Computed values

grain boundary diffusion of Al along the Σ3(111)[1-10] symmetric tilt boundary of fcc Cu was studied in r²SCAN (remark: this method missed its lab check), where its Al–V pair migration energy along [1-10] (Cu sites) equals 0.78 eV and its Al–V pair migration energy along [11-2] (Cu sites) equals 0.78 eV.